Calculated properties

the gas-phase dissociation InMe2Br → InMe2 + Br / PBE0-D3(BJ)//ωB97X-D3(BJ) (remark: not checked against measurements) / 0 K bond dissociation energy: 3.78 eV
a CuInP2S6-type monolayer of CuInP2S6, at -1% biaxial strain, relaxed from a polar start, dipole pointing up / HSE06 on r²SCAN+rVV10 geometries (remark: not checked against measurements) / 2D polarization P_z (+z upward, normal to the layers): 4.350 pC/m / electrostatic potential difference (top vacuum minus bottom vacuum): 0.491 V
1T-Ta2CS2 in P-3m1, r2SCAN structure / PBEsol (remark: without dispersion, so weakly bound layers or chains may lie too far apart) / ballistic conductance per unit area across the (0001) plane: 0.0729 ×10¹⁵ S/m² / ballistic conductance per unit area across the (101̄0) plane: 0.453 ×10¹⁵ S/m² / ballistic conductance per unit area across the (112̄0) plane: 0.458 ×10¹⁵ S/m² / ballistic conductance per unit area across the (101̄1) plane: 0.433 ×10¹⁵ S/m²
gas-phase oxidative addition Ir(acac)(CO)2 + N2H4 → Ir(acac)(NH2)2(CO)2, acac: acetylacetonate / ωB97M-V//ωB97X-D3(BJ) (remark: this method missed its lab check on activation energies; spin-contaminated) / enthalpy of activation at 298 K (singlet pathway, from separated reactants): 208.7 kJ mol⁻¹